First-principles data

Q: What does HSEsol give for a tellurium substitutional on boron in hexagonal vanadium diboride (x_Te = 6.25%)?
A: The electronic density of states near the Fermi level (within about 0.4 eV) is 0.386 states/eV per atom.

Q: What does rSCAN give for the VSn(001) surface [I4/mmm, #139] (14.8 Å thin film)?
A: The work function Φ is 4.52 eV.

Task: estimate the r2SCAN result for TiMo [Pmmn, #59].
Answer: heat of formation -0.08 eV/atom

Task: estimate the PBEsol result for Sr3SeTeS [C2/m, #12] (remark: doubtful: it relaxed to a cell whose proportions differ from the given one's by over 8%).
Answer: hole effective mass mh* harmonically averaged over directions 0.392 mₑ and mixing energy relative to Sr3SeTe2 and Sr3SeS2 in the P-3m1 structure 37.66 meV atom⁻¹

Task: estimate the PET-OMAD-S (machine-learned potential) result for Pt6Ga8Ge [R-3, #148].
Answer: C44 40.51 GPa, Poisson's ratio (Voigt–Reuss–Hill average) 0.370, longitudinal sound velocity vl (polycrystalline) 3.993 km s⁻¹, transverse wave speed cT in a polycrystalline solid 1.816 km s⁻¹ and ΘD (elastic) 240.1 K

Task: estimate the HISS result for the Ca2ZrO4(100) surface [Pbam, #55] (5.7 Å thin film).
Answer: electron affinity (EA) 2.82 eV

Q: What does PBEsol+DMFT give for the IrCo2Ni2Al5(110) surface [P4mm, #99] (6.1 Å thin film)?
A: The calculated energy gap is 0.00 eV.

Task: estimate the BEEF-vdW result for MoWCoNi4Cu [I4mm, #107] (remark: doubtful: it includes the strain energy of another functional's geometry).
Answer: heat of formation 0.22 eV/atom

Task: estimate the PBEsol result for a neutral strontium vacancy (5-fold site) in Sr5Ga5Bi [P-6m2, #187] (supercell size: 33 atoms, reference: pure elements).
Answer: formation energy E_f 1.52 eV

Task: estimate the r2SCAN result for a neutral antimony vacancy in Ti4SiC2Sb [P-6m2, #187] (supercell size: 32 atoms, reference: pure elements) (remark: doubtful).
Answer: formation energy E_f 0.55 eV

Task: estimate the PBEsol result for Ba2Ag2Cu2Se3S [Cm, #8] (remark: doubtful).
Answer: me* 0.46 mₑ

Task: estimate the SevenNet-0 (machine-learned potential) result for a lanthanum substitutional on hafnium in Hf2Cr3Si [P63/mmc, #194] (substituted fraction x = 1/12).
Answer: energy of substitution 2.24 eV

Q: What does r²SCAN+rVV10 give for the (110) surface of Ba2Zr3O8 [C2/m] (17.2 Å film)?
A: The E_vac − E_VBM is 5.24 eV.

Task: estimate the HSE06 result for a neutral O interstitial in Ag5InF8 [I-4] (28-atom cell).
Answer: calculated maximum gap around the Fermi energy 1.337 eV, calculated HOMO-LUMO gap 1.337 eV, net spin magnetization integrated over the cell 2 μ_B and largest on-site spin moment 0.898 μ_B

Q: What does PBEsol+DMFT give for the V2WB6(10-10) surface [P6/mmm, #191] (4.5 Å thin film)?
A: The largest screened d-shell local moment in the paramagnetic phase is 0.125 μ_B, the max. d-shell μ_inst is 1.809 μ_B and the quasiparticle mass enhancement is 1.173.

Task: estimate the PBEsol+DMFT result for TiIrNi2Ge2 [P4mm, #99].
Answer: largest screened d-shell local moment in the paramagnetic phase 0.261 μ_B, max. d-shell μ_inst 1.639 μ_B and quasiparticle mass enhancement 1.261

Q: What does MS-PBEl give for Pb4Cd2TeSSe4 [C2, #5]?
A: The cell volume per atom is 28.0 A^3/atom.

Q: What does HSE06 give for an antimony substitutional on arsenic (next to 4 Al) in Al2BP2As [P3m1, #156] (substituted fraction x = 1/8)?
A: The energy of substitution is 1.69 eV.

Q: What does PBEsol give for the Ga2Al2NP3(11-20) surface [P3m1, #156] (7.3 Å thin film)?
A: The average nearest-neighbor distance is 2.147 angstrom, the film thickness (nucleus to nucleus) is 6.330 angstrom and the shortest interatomic distance d_min is 1.831 angstrom.

Q: What does PBEsol give for the Pt2In3(10-10) surface [P-3m1, #164] (3.9 Å thin film)?
A: The work function Φ is 4.40 eV.

Task: estimate the PBEsol result for Sn substituting for Sc in a sheet of ScPS4 (1 in 6).
Answer: net spin magnetization integrated over the cell 0.999 μ_B and largest on-site spin moment 0.194 μ_B

Task: estimate the LDA result for LiCdInTe2Se [P1, #1].
Answer: cell volume per atom 29.6 A^3/atom

Q: What does OFR2 give for YAgCu [I4mm, #107]?
A: The electronic density of states near the Fermi level (within about 0.2 eV) is 0.418 states/eV per atom and the average Fermi velocity is 5.640 10⁵ m/s.

Task: estimate the PBEsol+D3(BJ) result for a tellurium substitutional on selenium (site 1 of 3) in a sheet of gallium selenide (GaSe) (substituted fraction x = 1/18) (remark: doubtful: it includes the strain energy of another functional's geometry).
Answer: energy of substitution 0.59 eV

Task: estimate the HSE06 result for S substituting for N (site 2 of 2) in ScTi5N6 [C2/m] (1 in 24).
Answer: electronic density of states near the Fermi level (within about 0.4 eV) 0.294 states/eV per atom

Task: estimate the r²SCAN+rVV10 result for the Nb2Ni7(001) surface [C2/m, #12] (17.6 Å thin film).
Answer: electronic density of states near the Fermi level (within about 0.2 eV) 0.824 states/eV per atom

Q: What does optB86b-vdW give for a cadmium substitutional on aluminum (site 2 of 2) in Ga2Al3N5 [Imm2, #44] (substituted fraction x = 1/15) (remark: doubtful: it includes the strain energy of another functional's geometry)?
A: The energy of substitution is 5.99 eV.

Q: What does PET-OMat-S (machine-learned potential) give for the PdAg3(100) surface [Pmmn, #59] (11.6 Å thin film)?
A: The E_surf is 0.83 J/m².

Task: estimate the HSE06 result for the Fr4RbBr5(010) surface [Immm, #71] (3.6 Å thin film).
Answer: average nearest-neighbor distance 3.675 angstrom, film thickness (nucleus to nucleus) 0.000 angstrom and shortest interatomic distance d_min 3.543 angstrom

Q: What does r2SCAN give for a neutral rhodium vacancy in LaHfRh2 [P4/mmm, #123] (32 atoms per supercell)?
A: The average outward relaxation of the first-neighbor shell around the defect is -0.003 angstrom and the maximum host-atom displacement Δr_max is 0.150 angstrom.

Q: What does PBEsol give for Pb5STeSe3 [Imm2] (remark: doubtful: the cell and its end members may not have kept one structure)?
A: The mixing energy relative to Pb5SSe4 and Pb5STe4 in the Immm structure is 11.91 meV atom⁻¹.

Q: What does optB86b-vdW give for CoNiCu2 [P3m1, #156] (remark: doubtful: it includes the strain energy of another functional's geometry)?
A: The heat of formation is 0.03 eV/atom.